When the (102) surface of KTlCO3 (space group C2/c) is calculated with band alignment in G0W0 (on r2SCAN's bands), the IP (G0W0) is 6.30 eV and the one-shot GW electron affinity at the most stable facet is 0.60 eV. We ran DFT-r2SCAN on ReIr intermetallic (space group P-6m2) and found that its net magnetic moment μ is 0.00 μB/atom. When CuInS2 (chalcopyrite, I-42d) is measured, the band gap is 1.54 eV. We ran DFT-r2SCAN on chalcopyrite CuInS2 (space group I-42d) (non-spin-polarized) and found that its computed smallest direct gap is 0.36 eV. When Hf2MoSi2 (hafnium molybdenum silicide) (space group P4/mbm) is calculated with r2SCAN, from the Fermi surface, the ⟨ω_p⟩ is 2.48 eV. We ran r2SCAN+U on CaCrF5 (calcium chromium fluoride) (space group C2/c) and found that its D_calc is 3.14 g cm⁻³ and its E_hull (compound itself excluded from the hull) is 7 meV/atom. When a neutral N vacancy in La3Ru2B2N3 (space group I4/mmm) (N-rich) is calculated with DFT-r2SCAN, the energy of formation is 2.65 eV. We ran DFT-r2SCAN on a neutral vacancy on the Mn sublattice in Mn2Pt5Zn intermetallic (space group Pbam) and found that its change in net magnetic moment per vacancy is -5.04 μB. When the (111) surface of TiZn (space group Fd-3m) is calculated with DFT-r2SCAN, the work function is 4.20 eV.